DFT results

- 4H-SiC in No. 186, Au at an interstitial site (Au_i), 4H polytype, charge 0, spin 1/2, about C1 symmetry, nucleus: Si with 4 C at 1.81 to 1.90 Å, 2.69 Å from the atom with the most spin: DD-PBE0 on HSE06 geometries (remark: this charge is never the stable one) Voronoi atomic spin population ρ 0.043 electrons
- Si, pair made of substitutional Ga and substitutional Au (Ga_Si–Au_Si), charge +1, spin 1/2, about Cs symmetry, nucleus: Si with 4 Si at 2.33 to 2.36 Å, 6.14 Å from the atom with the most spin, mean of 2 alike: r2SCAN on HSE06 geometries Voronoi atomic spin population ρ 0.028 electrons
- In1 P1, pair made of a vacancy on the P sublattice and a Sn-on-In substitution (V_P–Sn_In), charge +1, spin 1/2, about Cs symmetry, nucleus: In with 4 P at 2.55 to 2.57 Å, 7.27 Å from the atom with the most spin, mean of 2 alike: DD-PBE0 on HSE06 geometries (remark: this charge is never the stable one) Voronoi atomic spin population ρ 0.012 electrons
- m-HfO2, pair made of a Nb-on-Hf substitution and an Al-on-Hf substitution (Nb_Hf–Al_Hf), charge -1, spin 1/2, about C1 symmetry, nucleus: Hf with 7 O at 2.04 to 2.26 Å, 3.47 Å from the atom with the most spin: PBEsol on HSE06 geometries Voronoi atomic spin population ρ 0.009 electrons
- A-La2O3, Fe-on-La substitution (Fe_La), charge +2, spin 7/2, about Cs symmetry, nucleus: La with 7 O at 2.33 to 2.71 Å, 5.87 Å from the atom with the most spin, mean of 2 alike: DD-PBE0 on HSE06 geometries Voronoi atomic spin population ρ 0.012 electrons
- α-Al2O3 in No. 167, pair made of a F-on-O substitution and a C-on-O substitution (F_O–C_O), charge +1, spin 1, about C1 symmetry, nucleus: Al with 5 O at 1.82 to 2.09 Å and 1 C at 2.10 Å, 2.1 Å from the atom with the most spin: PBEsol on HSE06 geometries (remark: the ground state is unsure) Voronoi atomic spin population ρ 0.052 electrons
- Ga1 P1, pair made of a Zn-on-Ga substitution and a Mg-on-Ga substitution (Zn_Ga–Mg_Ga), charge -1, spin 1/2, about Cs symmetry, nucleus: P with 4 Ga at 2.36 to 2.37 Å, 7.54 Å from the atom with the most spin: PBEsol on HSE06 geometries (remark: probably depends on the cell's size) Voronoi atomic spin population ρ 0.028 electrons
- hafnon (HfSiO4), pair made of a P-on-Si substitution and a P-on-Si substitution (P_Si–P_Si), charge +1, spin 1/2, about C1 symmetry, nucleus: P with 4 O at 1.60 to 1.68 Å, part of the defect and with the most spin: HSE06 (remark: this charge is never the stable one) Voronoi atomic spin population ρ 0.480 electrons, s-orbital spin population in the atom's PAW sphere 0.132 electrons, p-projected spin magnetization within the atom's PAW sphere 0.164 electrons, integrated d spin density inside the atomic PAW sphere 0.045 electrons